First-principles data

rhombohedral TiNb3C3 in R3m, rhombohedral | MACE-MPA-0 (machine-learned potential) | formation energy -0.6 eV per atom
monoclinic Zr2TaSe2S3Te in Cm, monoclinic | r²SCAN+D3(BJ) | formation energy -1.4 eV per atom
orthorhombic Cs2TaBr2Cl2I2 in Fmmm, orthorhombic | r²SCAN+SOC | formation energy -1.6 eV per atom
rhombohedral Ti2W5 in R-3m, rhombohedral | LDA | formation energy -0.1 eV per atom
CoCrP2 in Pmc21 | r²SCAN+rVV10 | formation energy -0.5 eV per atom
YClBr2 in C2/m, sheet, 1 layer | LDA (remark: doubtful: it includes the strain energy of another functional's geometry) | formation energy -2.3 eV per atom
tetragonal Hf2CrIn in P4/mmm, tetragonal | PBEsol | formation energy -0.1 eV per atom
tetragonal ZnAl in P4/nmm, tetragonal | PBEsol | formation energy 0.0 eV per atom
triclinic ZnHg7Se2Te4S2 in P1, triclinic | SevenNet-l3i5+D3(BJ) (machine-learned potential) | formation energy -0.2 eV per atom
trigonal Sc3Pd2Ni in P-3m1, trigonal | PBEsol | formation energy -0.8 eV per atom
monoclinic Ti2Nb3N5 in C2/m, monoclinic | HSE06 (remark: doubtful: it includes the strain energy of another functional's geometry) | formation energy -1.4 eV per atom
triclinic NaScAsPO7 in P1, triclinic | LDA (remark: doubtful: it includes the strain energy of another functional's geometry) | formation energy -2.5 eV per atom
V10MnCuSi4 in I-42m | PBEsol | formation energy -0.5 eV per atom
monoclinic CaOCl in C2/m, monoclinic | rVV10 | formation energy -2.4 eV per atom
tetragonal TiV3Rh4 in I4/mmm, tetragonal | RPA@r²SCAN | formation energy -0.5 eV per atom
hexagonal Sr2Mg6Sn3 in P-62m, hexagonal | r2SCAN | formation energy -0.4 eV per atom